Simulation summary

When Cu2SiSe3 (Cmc2_1) is calculated with PBEsol, the calculated smallest direct gap is 0.574 eV.
We ran optB88-vdW on ordered Mg0.5Hg0.5Se (R3m) and found that its calculated smallest direct gap is 0.200 eV.
When ordered In0.25Al0.75N (P3m1) is calculated with QSGW, the calculated smallest direct gap is 3.449 eV.
We ran HSE06 on Y2CN2O2 (P63/mmc) and found that its calculated smallest direct gap is 5.126 eV.
When ordered Si0.125Ge0.875 (P-4m2) (-3% strain along [110], no Poisson relaxation) is calculated with HSE06, the calculated smallest direct gap is 1.005 eV, the energy relative to the unstrained cell is 8.687 meV/atom and the uniaxial stress, positive in tension is -4.166 GPa.
We ran r2SCAN on Cs2CaH2F2 (I4/mmm) (at 4 GPa) and found that its calculated smallest direct gap is 3.938 eV.
When rock-salt MgSe is calculated with DD-r²SCANH, the calculated smallest direct gap is 4.329 eV. When MgSe (zinc blende, F-43m) is measured, the band gap is 4.05 eV (300 K).
When RbAsS2 (Cc) (biaxially strained by +2% in the (010) plane) is calculated with HSE06, the calculated smallest direct gap is 2.852 eV.